TiCo2NiSi5 (space group P3m1), +1.6% uniaxial strain along [11-20] by SCAN → density of states within about 0.2 eV of the Fermi level 0.354 states/eV per atom, energy relative to the unstrained cell 2.325 meV/atom, uniaxial stress, positive in tension 3.411 GPa
BaGdS2 (space group R-3m), -2.4% biaxial strain in the (0001) plane by PET-OMat-S (machine-learned potential) → energy relative to the unstrained cell 8.477 meV/atom, mean in-plane stress, positive in tension -2.116 GPa
ZnZr4In5 (space group P4/mmm) by r2SCAN meta-GGA → formation energy -0.3 eV/atom
InSnS3 (space group C2/m) by r²SCAN+rVV10 → calculated band gap 0.9 eV
Sc2FeAl4Si2 (space group I4/mmm) by HSE06 hybrid DFT → volume 16 Å³/atom
Ta3Mo2Rh (space group P4/mmm) by SevenNet-l3i5 (machine-learned potential) (remark: without LO-TO splitting) → highest zone-center phonon 177 cm-1
MnCo2Al (space group P4/mmm) by OFR2 → magnetic moment 1.0 μB/atom [experiment: MnCo2Al (Fm-3m): saturation moment per atom = 1 μB]
YPt2Ge2 (space group P4/nmm), at 12 GPa by DFT (PBEsol) → density of states within about 0.2 eV of the Fermi level 0.407 states/eV per atom